Q: What does r2SCAN+rVV10 for the defects, against the other code's G0W0 band edges give for ordered Mg₀.₇₅Zn₀.₂₅Se (P4̄3m, cubic)?
A: The n-type pinning energy below the G0W0 conduction band minimum is -0.20 eV.

Task: estimate the r2SCAN for the defects, against the other code's G0W0 band edges result for Sb₂SiO₅ (Cmc2₁, orthorhombic).
Answer: n-type pinning energy below the G0W0 conduction band minimum 1.60 eV

Q: What does r2SCAN for the defects, against the other code's G0W0 band edges give for AlSbO₄ (Cmmm, orthorhombic)?
A: The n-type pinning energy below the G0W0 conduction band minimum is 0.54 eV.

Q: What does r2SCAN+rVV10 for the defects, against the other code's G0W0 band edges give for chalcopyrite InLiTe₂?
A: The n-type pinning energy below the G0W0 conduction band minimum is 0.24 eV.